aqueous [MoF4(OH)(H2O)]⁻, octahedral, triplet
functional: B3LYP-D4/C-PCM with no outer waters
shortest Mo–F bond distance: 1.957 angstrom
longest bonded Mo–F distance: 1.988 angstrom
Mo–O(hydroxide) bond distance: 1.933 angstrom
Mo–OH₂ distance: 2.199 angstrom